With HSE06 ΔSCF on r2SCAN+rVV10 geometries, we obtain for a C atom (in C2H6AlO3; bonded to 2 H, O and Al) of the adsorbed product of the step O-AlMe2* + O3 → O-AlMe(CH2-OOOH)* (earlier: AlMe3 monomer binds at O-H and loses Me as CH4) on α-cristobalite SiO2(101) slab with single (Q3) silanols at a coverage of 4.9 nm⁻² (coverage 0.61 per nm²) (remark: not checked against measurements; the product may have lower forms) a ΔBE(C 1s) vs. C bonded to 3 H and Al in AlMe3(g) of 1.32 eV.